When H diffusion into the Cu(100) surface (the most weakly bound atom of an adsorbed layer of 15.4 H atoms/nm² (9 per cell), with the others left on the surface, from its most stable site on the surface to that up to 2.15 Å deep) is calculated with rev-vdW-DF2 (remark: not checked against measurements; a lower minimum on the outer side makes the barrier from there higher; rough, as the saddle is mainly a motion of other atoms; the saddle leads to a state with another adatom moved), the ZPE correction to the activation energy is -0.01 eV and the pre-exp. factor (300 °C) is 7.6e+12 s⁻¹.